DFT (PBEsol) gives MgPtNiAl(1 1 0) in #216 (4.3 Å film) an E_surf of 1.35 J/m^2.
r²SCAN+D3(BJ) gives BaCuSb(11-20) in #194 (6.8 Å film) an E_surf of 0.88 J/m^2.